First-principles data

Zn in solid solution in nickel monosilicide (NiSi) in Pnma (rich limits set by the pure elements or spontaneous vacancies, ignoring other compounds) was studied in optB86b-vdW on r2SCAN geometries (remark: the same calculation in r2SCAN missed its lab check), where its Ni-rich equilibrium activation enthalpy of diffusion via V_Si, with its most stable site as the zero of energy equals 2.21 eV and its equilibrium activation energy Q for diffusion via Si vacancies in the Si-rich limit, measured from its lowest-energy site equals 3.19 eV. the CH₃C(CH₃)NH adsorbate on Rh(111) was studied in rev-vdW-DF2, where its shortest C-Rh distance (adsorbate C, surface Rh) equals 2.10 Å, its shortest N-Rh distance (adsorbate N, surface Rh) equals 2.07 Å, its C-C bond length of the adsorbed species equals 1.52 Å and its d(C–N) in the adsorbate equals 1.45 Å.